Computed values

| formula | space group | case | functional | remark | result |
|---|---|---|---|---|---|
| La6RuIr2Rh | R3 | - | TASK | - | near-Fermi-level density of states (DOS, window half-width ≈ 0.4 eV) 0.480 states/eV per atom |
| Sc2InS4 | I4_1/amd | neutral Vac_In center, 28-atom cell | DFT (r2SCAN) | - | near-Fermi-level density of states (DOS, window half-width ≈ 0.4 eV) 0.183 states/eV per atom |
| Ta2WTeS5 | Cm | - | r2SCAN+D3(BJ) | - | near-Fermi-level density of states (DOS, window half-width ≈ 0.4 eV) 0.244 states/eV per atom |
| NaSr2Ta3O9 | P-3m1 | neutral Na-on-Ta antisite (site 1 of 2), 45-atom cell | DFT (PBEsol) | doubtful: the average over energy may be far from the value at the Fermi level itself, and can even change the other way | near-Fermi-level density of states (DOS, window half-width ≈ 0.4 eV) 0.126 states/eV per atom |
| MgTiGa2 | P4/mmm | - | r2SCAN+SOC | - | near-Fermi-level density of states (DOS, window half-width ≈ 0.4 eV) 0.386 states/eV per atom |
| Y4GaAsS2 | P2/m | P_S center (site 2 of 2), 1 in 8 | hybrid DFT (HSE06) | - | near-Fermi-level density of states (DOS, window half-width ≈ 0.4 eV) 0.252 states/eV per atom |
| Nb6PdGa | Pm-3 | neutral Pd_Ga center, 32-atom cell | r2SCAN+rVV10 | - | near-Fermi-level density of states (DOS, window half-width ≈ 0.4 eV) 1.066 states/eV per atom |
| MoCr4Ir | F-43m | - | DFT (LDA) | - | near-Fermi-level density of states (DOS, window half-width ≈ 0.4 eV) 0.987 states/eV per atom |
| Si5C | P-4m2 | - | HSEsol | - | near-Fermi-level density of states (DOS, window half-width ≈ 0.4 eV) 0.019 states/eV per atom |
| Ag6SnSb | P4/mmm | neutral Sn vacancy, 32-atom cell | DFT (PBEsol) | - | near-Fermi-level density of states (DOS, window half-width ≈ 0.4 eV) 0.292 states/eV per atom |
| Ni6AlTe2 | Cm | neutral Vac_Al center, 36-atom cell | hybrid DFT (HSE06) | - | near-Fermi-level density of states (DOS, window half-width ≈ 0.4 eV) 0.504 states/eV per atom |
| Mg6InSn | P4/mmm | Pb_In center, 1 in 8 | r2SCAN+SOC | doubtful | near-Fermi-level density of states (DOS, window half-width ≈ 0.4 eV) 0.423 states/eV per atom |
| MgCdHf2Bi2 | Cmcm | - | DFT (r2SCAN) | - | near-Fermi-level density of states (DOS, window half-width ≈ 0.4 eV) 0.439 states/eV per atom; enthalpy of mixing ΔH_mix from the I4/mmm end members MgHfBi and CdHfBi 3.772 meV atom⁻¹ |
| TiIrZn2 | F-43m | Ta substituting for Ti, 1 in 8 | r2SCAN+SOC | - | near-Fermi-level density of states (DOS, window half-width ≈ 0.4 eV) 0.598 states/eV per atom |
| Ca2PtNi3 | R-3m | neutral N_i center, 24-atom cell | DFT (r2SCAN) | - | near-Fermi-level density of states (DOS, window half-width ≈ 0.4 eV) 0.625 states/eV per atom |
| Ti3Ru2Au | P4/mmm | neutral Ti-on-Au antisite, 24-atom cell | DFT (r2SCAN) | - | near-Fermi-level density of states (DOS, window half-width ≈ 0.4 eV) 0.735 states/eV per atom |